Computed values

| crystal | system | theory | remark | H–C distance of the forming or breaking bond in the activated complex [angstrom] | Hf–O distance of the forming or breaking bond in the activated complex [angstrom] | O–H distance of the forming or breaking bond in the activated complex [angstrom] | Hf–C distance of the forming or breaking bond in the activated complex [angstrom] |
|---|---|---|---|---|---|---|---|
| amorphous SiO2 surface bearing 4.1 OH groups per nm² | reaction O-H* + Hf(MeCp)2Me2 → O-Hf(MeCp)2Me* + CH4 (Hf(MeCp)2Me2 = dimethylbis(methylcyclopentadienyl)hafnium) at a full inhibitor layer of bis(dimethylamino)dimethylsilane (bound by SiMe2(NMe2)2 + H* → SiC4H12N* + C2H7N; 2.1 per nm²), 1.45 nm² periodic slab model | r2SCAN+rVV10 | one patch of a glass that a learned potential made; the slab has a lower form | 1.44 | 2.62 | 1.13 | 2.48 |